Computed values

According to r2SCAN, O at the Σ5 (001) twist grain boundary in bcc Mo (most stable interstitial site, one solute atom per 0.99 nm²) (remark: this method missed its lab check) has a segregation energy from an interstitial site in bulk Mo (negative if bound) of -2.71 eV.